DFT results

Q: What does DFT-r2SCAN give for a neutral Nb-site vacancy in monoclinic yttrium orthoniobate (Nb-rich) (remark: ends as O on Nb's site beside a vacancy of O)?
A: The formation energy without structural relaxation is 18.55 eV and the ΔM_net is 1 Bohr magnetons.

Q: What does DFT-r2SCAN give for a neutral vanadium-site vacancy in D022 VNi3 (V-rich)?
A: The formation energy without structural relaxation is 3.08 eV and the ΔM_net is 0.0 Bohr magnetons.

Task: estimate the DFT-r2SCAN result for a neutral Al-site vacancy in 211 MAX phase Nb2AlC (Al-rich).
Answer: formation energy without structural relaxation 3.38 eV and ΔM_net 0.0 Bohr magnetons

Task: estimate the DFT-r2SCAN result for a neutral Ca-site vacancy in K2NiF4-type C2S (Ca-rich).
Answer: formation energy without structural relaxation 10.20 eV and ΔM_net 0.0 Bohr magnetons

Q: What does DFT-r2SCAN give for a neutral Cu vacancy in L12 Cu3Al in Pm-3m (Cu-rich)?
A: The formation energy without structural relaxation is 1.15 eV and the ΔM_net is 0.0 Bohr magnetons.

Task: estimate the DFT-r2SCAN result for a neutral Ge-site vacancy in CaLaPtGe2 in C2/m (site 4i at 0.5 0 0.11, Ge-rich).
Answer: formation energy without structural relaxation 2.33 eV and ΔM_net 0.0 Bohr magnetons

Q: What does DFT-r2SCAN give for a neutral B-site vacancy in LiTCB in P-43m (B-rich)?
A: The formation energy without structural relaxation is 11.18 eV and the ΔM_net is 1 Bohr magnetons.

Q: What does DFT-r2SCAN give for a neutral Ga-site vacancy in orthorhombic lanthanum gallium oxide (Ga-rich)?
A: The formation energy without structural relaxation is 10.55 eV and the ΔM_net is 1 Bohr magnetons.